Computed values

When the trigonal ordered Sc0.5Ga0.5N (11-20) surface in P3m1 (10.1 Å film) is calculated with HSE06 hybrid DFT, the calculated band-gap energy is 3.0 eV.
We ran DFT (PBE) on neutral antisite C on the Hg sublattice (C_{Hg}) in tetragonal Ti2HgC2 in P4mm (40-atom cell) and found that its density of electronic states g(E) within roughly 0.4 eV on either side of the Fermi level is 0.356 states/eV per atom.